Calculated properties

Task: estimate the HSE06 hybrid DFT result for a titanium dopant on a silicon site neighboring a carbon dopant on a silicon site in beta-Si3N4 (net spin 1 μB at charge +1 and 0 μB at charge 0, in a metastable form at charge 0) (remark: from an extrapolated curve; such barriers missed their lab check, and real ones can be far lower).
Answer: classical hole-capture energy barrier from the crossing of the configuration-coordinate curves, initial charge 0 0.02 eV

Task: estimate the HISS result for substitutional antimony neighboring substitutional phosphorus in Ge (net spin 1 μB at charge +1 and 0 μB at charge 0) (remark: one charge is never the lowest (negative U); it has rearranged away from the named sites; the pair isn't bound at some charges; one vibration describes it poorly; from an extrapolated curve; such barriers missed their lab check, and real ones can be far lower).
Answer: Eb,n (classical, CC diagram, q = +1 before capture) 0.01 eV, nonradiative electron capture barrier in the Marcus approximation, charge state +1 before capture 0.00 eV and activation barrier for capture of a hole at charge 0, Marcus model 0.00 eV

Task: estimate the HISS result for a missing oxygen atom neighboring a magnesium dopant on a silicon site in low quartz (SiO2) (net spin 0 μB at charge 0 and 1 μB at charge -1, in a metastable form at charge 0) (remark: it has rearranged away from the named sites; one vibration describes it poorly; from an extrapolated curve; such barriers missed their lab check, and real ones can be far lower).
Answer: Eb,n (classical, CC diagram, q = 0 before capture) 0.12 eV

Q: What does DD-r2SCAN give for a carbon dopant on a boron site in BN (No. 216) (net spin 0 μB at charge +1 and 1 μB at charge 0) (remark: one charge is never the lowest (negative U); from an extrapolated curve; such barriers missed their lab check, and real ones can be far lower)?
A: The Eb,n (classical, CC diagram, q = +1 before capture) is 0.22 eV, the nonradiative electron capture barrier in the Marcus approximation, charge state +1 before capture is 0.15 eV and the activation barrier for capture of a hole at charge 0, Marcus model is 1.22 eV.

Task: estimate the HSE06 hybrid DFT result for an aluminum dopant on a titanium site in anatase TiO2 (No. 141) (net spin 2 μB at charge +1 and 1 μB at charge 0) (remark: the same atoms are lower as another defect; from an extrapolated curve; such barriers missed their lab check, and real ones can be far lower).
Answer: Eb,n (classical, CC diagram, q = +1 before capture) 0.55 eV and nonradiative electron capture barrier in the Marcus approximation, charge state +1 before capture 0.68 eV

Task: estimate the DD-r2SCAN result for a carbon self-interstitial neighboring a magnesium dopant on a silicon site in 4H-SiC (No. 186) (on the quasi-cubic site of Si, net spin 1 μB at charge +1 and 0 μB at charge 0, in a metastable form at charge 0) (remark: it has rearranged away from the named sites; such barriers missed their lab check, and real ones can be far lower).
Answer: Eb,n (classical, CC diagram, q = +1 before capture) 2.26 eV, nonradiative electron capture barrier in the Marcus approximation, charge state +1 before capture 0.66 eV and activation barrier for capture of a hole at charge 0, Marcus model 0.10 eV

Task: estimate the HISS result for a sulfur dopant on a nitrogen site neighboring a lithium dopant on a gallium site in GaN (net spin 1 μB at charge 0 and 0 μB at charge -1) (remark: such barriers missed their lab check, and real ones can be far lower).
Answer: Eb,n (classical, CC diagram, q = 0 before capture) 1.16 eV, nonradiative electron capture barrier in the Marcus approximation, charge state 0 before capture 1.27 eV and activation barrier for capture of a hole at charge -1, Marcus model 0.05 eV

Q: What does r2SCAN meta-GGA give for Sc on Hf's site next to interstitial Cu in monoclinic HfO2 (P21/c) (net spin 1 μB at charge +1 and 0 μB at charge 0) (remark: such barriers missed their lab check, and real ones can be far lower)?
A: The Eb,n (classical, CC diagram, q = +1 before capture) is 0.76 eV and the nonradiative electron capture barrier in the Marcus approximation, charge state +1 before capture is 0.22 eV.

Task: estimate the HISS result for a missing oxygen atom neighboring a sodium dopant on a zinc site in ZnO (net spin 1 μB at charge 0 and 0 μB at charge -1) (remark: one charge is never the lowest (negative U); such barriers missed their lab check, and real ones can be far lower).
Answer: Eb,n (classical, CC diagram, q = 0 before capture) 0.04 eV, nonradiative electron capture barrier in the Marcus approximation, charge state 0 before capture 0.03 eV, classical hole-capture energy barrier from the crossing of the configuration-coordinate curves, initial charge -1 0.53 eV and activation barrier for capture of a hole at charge -1, Marcus model 0.41 eV

Task: estimate the HSE06 hybrid DFT result for a copper dopant on a silicon site in zincblende SiGe (an ordered alloy, net spin 1 μB at charge -2 and 0 μB at charge -3) (remark: such barriers missed their lab check, and real ones can be far lower).
Answer: Eb,n (classical, CC diagram, q = -2 before capture) 0.01 eV, nonradiative electron capture barrier in the Marcus approximation, charge state -2 before capture 0.01 eV and activation barrier for capture of a hole at charge -3, Marcus model 1.85 eV

Q: What does HISS give for a missing indium atom neighboring a tin dopant on an indium site in bixbyite In2O3 (on the In site with 6 O neighbours at a mean 2.18 Å and the In site with 6 O neighbours at a mean 2.19 Å, net spin 2 μB at charge +2 and 1 μB at charge +1) (remark: the host also self-traps holes; such barriers missed their lab check, and real ones can be far lower)?
A: The classical hole-capture energy barrier from the crossing of the configuration-coordinate curves, initial charge +1 is 0.00 eV and the activation barrier for capture of a hole at charge +1, Marcus model is 0.00 eV.

Task: estimate the HISS result for a missing tin atom in tetragonal rutile SnO2 (net spin 1 μB at charge -1 and 2 μB at charge -2, in a metastable form at charge -1) (remark: may be a broken-symmetry spin state; one charge is never the lowest (negative U); from an extrapolated curve; such barriers missed their lab check, and real ones can be far lower).
Answer: classical hole-capture energy barrier from the crossing of the configuration-coordinate curves, initial charge -2 0.22 eV

Task: estimate the r2SCAN meta-GGA result for a chlorine dopant on an oxygen site in sapphire (Al2O3) (net spin 1 μB at charge 0 and 0 μB at charge -1) (remark: one charge is never the lowest (negative U); such barriers missed their lab check, and real ones can be far lower).
Answer: Eb,n (classical, CC diagram, q = 0 before capture) 0.18 eV

Task: estimate the HISS result for substitutional platinum in diamond (C) (net spin 0 μB at charge +2 and 1 μB at charge +1) (remark: such barriers missed their lab check, and real ones can be far lower).
Answer: classical hole-capture energy barrier from the crossing of the configuration-coordinate curves, initial charge +1 1.37 eV and activation barrier for capture of a hole at charge +1, Marcus model 0.96 eV

Task: estimate the DD-r2SCAN result for substitutional indium neighboring substitutional gallium in Si (net spin 1 μB at charge -1 and 0 μB at charge -2) (remark: the pair isn't bound at some charges; from an extrapolated curve; such barriers missed their lab check, and real ones can be far lower).
Answer: classical hole-capture energy barrier from the crossing of the configuration-coordinate curves, initial charge -2 2.45 eV

Task: estimate the r2SCAN meta-GGA result for Os on Ga's site in zinc-blende GaP (F-43m) (net spin 0 μB at charge +1 and 1 μB at charge 0) (remark: from an extrapolated curve; such barriers missed their lab check, and real ones can be far lower).
Answer: Eb,n (classical, CC diagram, q = +1 before capture) 1.18 eV